Simulation summary

PBEsol+DMFT run on W3NbS4Se4 (No. 44) finished: largest paramagnetic-state d-shell local moment at long times = 0.134 Bohr magnetons, highest instantaneous on-site magnetic moment of the d electrons = 1.693 Bohr magnetons, quasiparticle mass enhancement factor m*/m_b = 1.040